{"formula": "W(110) (clean surface)", "case": "reaction Mo(C6H6)2 → C12H11Mo* + H* (by C-H scission) at a full inhibitor layer of bis(dimethylamino)dimethylsilane (bound by SiMe2(NMe2)2 → SiC4H12N* + C2H6N*; 1.3 per nm²), 1.48 nm² slab cell, gas phase at 10 Pa", "xc": "transition-state theory on optB88-vdW//r2SCAN+rVV10", "remark": "not checked against measurements; a structure isn't fully relaxed; the inhibitors move aside, over an unknown barrier; with estimated vibrations", "log10 of the reaction probability per collision (250 °C)": -7.1}